When the gas-phase dissociation TiCpH2 → TiH2 + Cp is calculated with B2GP-PLYP-D3(BJ)//ωB97X-D3(BJ) (remark: not checked against measurements), the bond dissociation energy (BDE) at 0 K is 4.22 eV. When the gas-phase bond fission of NbFCl yielding NbF + Cl is calculated with ωB97M-V//ωB97X-D3(BJ) (remark: not checked against measurements), the bond dissociation energy (BDE) at 0 K is 5.09 eV. We ran B2GP-PLYP-D3(BJ)//ωB97X-D3(BJ) on the gas-phase dissociation MgMe(OH) → MgMe + OH (remark: not checked against measurements) and found that its bond dissociation energy (BDE) at 0 K is 4.72 eV. We ran r2SCAN-D4//ωB97X-D3(BJ) on the gas-phase dissociation PhOMe → Ph + OCH3 (parent molecule: anisole) (remark: not checked against measurements) and found that its bond dissociation energy (BDE) at 0 K is 3.98 eV. When the gas-phase dissociation BMe2(NCO) → BMe2 + NCO is calculated with r2SCAN-D4//ωB97X-D3(BJ) (remark: not checked against measurements), the bond dissociation energy (BDE) at 0 K is 5.63 eV. When bond scission in a free Si2H3 molecule to form SiH2 and SiH (parent molecule: disilenyl radical) is calculated with CCSD(T)//ωB97X-D3(BJ) (remark: not checked against measurements), the bond dissociation energy (BDE) at 0 K is 2.37 eV. We ran ωB97M-V//ωB97X-D3(BJ) on the gas-phase bond fission of ZrF(OH) yielding Zr(OH) + F (remark: not checked against measurements; a ground state's spin is unsure) and found that its bond dissociation energy (BDE) at 0 K is 6.57 eV. When bond scission in a free LaCl2(SH) molecule to form LaCl2 and SH is calculated with r2SCAN-D4//ωB97X-D3(BJ) (remark: not checked against measurements), the bond dissociation energy (BDE) at 0 K is 3.89 eV. When the gas-phase dissociation P(vinyl) → P + C2H3 is calculated with B2GP-PLYP-D3(BJ)//ωB97X-D3(BJ) (remark: not checked against measurements), the bond dissociation energy (BDE) at 0 K is 3.55 eV. When the gas-phase dissociation SiPh(OMe)2 → SiPh(OMe) + OCH3 is calculated with B2GP-PLYP-D3(BJ)//ωB97X-D3(BJ) (remark: not checked against measurements), the bond dissociation energy (BDE) at 0 K is 3.26 eV. When the gas-phase dissociation InBr3(NCMe) → InBr3 + MeCN (NCMe: acetonitrile) is calculated with PBE0-D3(BJ)//ωB97X-D3(BJ) (remark: not checked against measurements), the bond dissociation energy (BDE) at 0 K is 0.83 eV. When the gas-phase dissociation TaCl5(py) → TaCl5 + pyridine (py: pyridine) is calculated with ωB97M-V//ωB97X-D3(BJ) (remark: not checked against measurements), the bond dissociation energy (BDE) at 0 K is 1.31 eV.